First-principles data

formula & space group & case & functional & remark & result & measured \\
\hline
CsRb2TaTe4 & I-42m & - & evGW@r²SCAN & - & theoretical lowest direct band-gap energy E$_{dir}$ 3.318 eV & - \\
KTlCu$_{2}$BrCl$_{3}$ & P1, No. 1 & - & GGA-PBEsol & - & relative permittivity ε$_{r}$ (electronic contribution, averaged over directions) 4.003; mean long-wavelength refractive index 2.001 & - \\
Ti$_{3}$Rh & Cmcm, No. 63 & - & r²SCAN+SOC & - & mean atomic volume 15.6 Å3/atom & - \\
Cu5Al & F-43m & - & GGA-PBEsol & - & lowest optical phonon frequency at Γ (imaginary shown as negative) -25.22 cm^-1 & - \\
Er$_{3}$InO & Pm$\bar{3}$m, No. 221 & - & r²SCAN+SOC & - & density of states within about 0.2 eV of the Fermi energy 1.406 states/eV per atom; largest single-site spin moment (m$_{max}$) 2.550 μ_B; maximum absolute m$_{orb}$ over all atomic sites 1.050 μ_B & - \\
ditantalum pentoxide (Ta$_{2}$O$_{5}$) & Pmmn, No. 59 & -0.8% (100) biaxial strain & GGA-PBEsol & - & highest phonon frequency at q = 0 for the cell used in the calculation 1009 cm^-1; E$_{strain}$ 2.183 meV atom⁻¹; ⟨σ$_{∥}$⟩ (tension positive) -3.392 GPa & - \\
Mg$_{2}$ZrO$_{4}$ & C2/m, No. 12 & - & GGA-PBEsol & - & electron effective mass 0.73 m0 & - \\
K$_{2}$HfWO$_{6}$ & Fm$\bar{3}$m, No. 225 & - & r²SCAN & - & formation energy -2.79 eV atom⁻¹ & - \\
DyIrSi$_{3}$ & I4mm, No. 107 & [100] axis strained uniaxially by -1% & r²SCAN & doubtful: the cells may be in different spin or electronic states, so their differences needn't come from the stated change & mean atomic volume 17.0 Å3/atom & - \\
MoPt$_{5}$ & Cmmm, No. 65 & cell parameters taken from FePt$_{5}$ & LDA & - & density of states within about 0.2 eV of the Fermi energy 1.082 states/eV per atom & - \\
VMo & Cmm2, No. 35 & - & HSE & doubtful: it includes the strain energy of another functional's geometry & formation energy -0.09 eV atom⁻¹ & - \\
dicalcium diphosphate (Ca$_{2}$P$_{2}$O$_{7}$) & C2/m, No. 12 & - & r²SCAN & - & theoretical electronic band gap 5.99 eV & Ca2P2O7 (phase not stated): optical gap = 8.3 eV \\